Simulation summary

Crystal, Case, Theory, Remark, Result
the first transition state in the aqueous cleavage of the Si-O bond of SiF2-O in the ring SiF2O(SiH2O)4 (a cluster model of SiO2) by water (helped by H3PO4), "3 further explicit waters, etchant at 1 mol/L, associative path; at this point: Si-O forms and H transfer", ωB97M-V/SMD//B3LYP-D4, -, WBI of the Si–O bond to the leaving group 0.68; IAO net charge q(Si) of the central atom 1.97 e; leaving-oxygen IAO charge -1.02 e; bond order (Wiberg) of the nascent Si–O bond 0.42
Rh self-diffusion along the Σ5 (001) twist grain boundary in fcc Rh, -, RPBE, the same calculation in r2SCAN missed its lab check, rhodium vacancy formation energy 1.17 eV
"O2 on θ-TaN(0001), clean Ta-terminated slab", "coverage 1.12 per nm², reacted: split into 2 × O (on Ta), 1 O-O bond opened", r²SCAN+rVV10, "the surface is metastable, as it has a lower form", Σq_Bader over the original adsorbate atoms -2.46 e; change in work function on adsorption (ΔΦ) -0.05 eV; adsorbate spin magnetic moment from Hirshfeld partitioning (absolute value) 0.00 μB
gallium mononitride (GaN), "complex of a Ga vacancy defect and Sn substituting for Ga, charge -2, atom: Sn with 4 N at 1.96 to 2.13 Å, part of the defect", r²SCAN ΔSCF, "such values missed their lab check, which had only other elements", Sn 3d core-level shift with respect to Sn_Ga in the +1 charge state -1.41 eV; initial-state Sn 3d binding-energy shift with respect to the Sn_Ga defect with charge +1 -1.41 eV; final-state component of the Sn 3d CLS (vs. Sn_Ga with q = +1) 0.00 eV